{"compound": "*AlHF2 → *AlF2 + *H over Ir(111)", "method": "RPBE//rev-vdW-DF2", "remark": "this method puts whole depositions too far uphill; a bond is so stretched that an adsorbate may be little more than its pieces", "ΔEr (each adsorbed species calculated separately) [eV]": 0.13}
{"compound": "surface reaction SiH3* → SiH2* + H* on the Ni-terminated δ-Ni2Si(100) surface (axes b < a < c)", "method": "RPBE//rev-vdW-DF2", "remark": "not checked against measurements", "ΔEr (each adsorbed species calculated separately) [eV]": 0.35}
{"compound": "Si(111) whose top-layer Si atoms each carry one F", "system": "etch step (*Si)3SiF + ClF(g) → (*Si)2SiF2 + *SiCl (ClF breaking the Si-Si back bond), 1.15 nm² cell", "method": "RPBE//r2SCAN+rVV10", "remark": "not checked against measurements; a ligand bridges two atoms, which the equation doesn't show; other bonds change too", "reaction energy from the separated reactants to the product [eV]": -1.44}
{"compound": "*CH3N(CH2)NH2 → *CH3N(CH)NH2 + *H over Co(0001)", "method": "optB88-vdW//rev-vdW-DF2", "remark": "not checked against measurements", "ΔEr (each adsorbed species calculated separately) [eV]": -0.04}
{"compound": "clean Mo(110)", "system": "reaction Cu(acac)2 → Cu(acac)* + acac* (dissociative adsorption), 1.12 nm² cell", "method": "RPBE//r2SCAN+rVV10", "remark": "not checked against measurements", "reaction energy relative to the separated reactants [eV]": -1.88}
{"compound": "CCHCHCHC(C)CHC(ads) → CCHC(C)CHCHCC(ads) + H(ads) on Ru(0001) at an O precoverage of 3.9 nm⁻²", "system": "1.02 nm² cell", "method": "rev-vdW-DF2", "remark": "not checked against measurements; the layer rearranges into a higher form than its reference, and a lower one may exist", "ΔEr (each adsorbed species calculated separately) [eV]": 0.99}
{"compound": "organosilicate glass (SiCOH) with two methyl groups to three Si (modelled as Si27C18O45H54)", "system": "reaction Si-O + HF → Si-F + H-O of one molecule with one Si-O bond, lowest found in a search over such bonds", "method": "rev-vdW-DF2 on r2SCAN+rVV10 geometries", "remark": "the same calculation in r2SCAN+rVV10 missed its lab check on reaction energies; the glass is a bond-switching model", "overall reaction energy from the free gas molecule and guest-free glass to the product (negative if downhill) [eV]": -0.70}
{"compound": "hydroxylated ZrO2(-111) in the monoclinic phase, with 4.5 bridging OH/nm²", "system": "reaction [C2H5O]* + MoO2Cl2 → Cl* + [C2H5O]MoO2Cl at a full inhibitor layer of ethanol (bound by EtOH + OH* → C2H5O* + H2O; 4.5 per nm²), less one molecule per cell,, 1.33 nm² cell", "method": "rev-vdW-DF2//r2SCAN+rVV10", "remark": "not checked against measurements", "energy of the separated products relative to the separated reactants [eV]": -0.24}
{"compound": "the reaction TiF4* + Si* → TiF3* + SiF* on Si-terminated C54-TiSi2(111) precovered with 8.8 Si per nm²", "system": "1.36 nm² cell", "method": "r2SCAN+rVV10//rev-vdW-DF2", "remark": "this method puts whole depositions too far uphill", "ΔEr (each adsorbed species calculated separately) [eV]": -0.34}
{"compound": "amorphous Al2O3 with 7.2 OH per nm²", "system": "reaction O-[C4H12NSi]* + Mo(NtBu)2(NMe2)2 → O-Mo(NtBu)2(NMe2)* + [C4H12NSi]NMe2 (Mo(NtBu)2(NMe2)2 = bis(tert-butylimido)bis(dimethylamido)molybdenum) at a full inhibitor layer of bis(dimethylamino)dimethylsilane (bound by SiMe2(NMe2)2 + H* → SiC4H12N* + C2H7N; 1.8 per nm²), 1.11 nm² cell", "method": "optB88-vdW//r2SCAN+rVV10", "remark": "not checked against measurements; one patch of a glass that a learned potential made; the slab has a lower form", "reaction energy from the separated reactants to the adsorbed products [eV]": 2.37}
{"compound": "amorphous HfO2 with 6.7 OH/nm²", "system": "reaction O-H* + hexyne → O-(hexyne·H)* (hexyne = 3-hexyne), 1.19 nm² cell", "method": "r2SCAN+rVV10", "remark": "not checked against measurements; one patch of a glass that a learned potential made", "reaction energy from the separated reactants to the adsorbed products [eV]": -1.93}
{"compound": "loss of one H atom from adsorbed NH3 to the Rh(111) surface, leaving NH2* and H*, at a NH precoverage of 6.0 per nm²", "system": "1.01 nm² cell", "method": "r2SCAN+rVV10//rev-vdW-DF2", "remark": "not checked against measurements; the slab's lower magnetic state isn't used", "ΔEr (each adsorbed species calculated separately) [eV]": 0.18}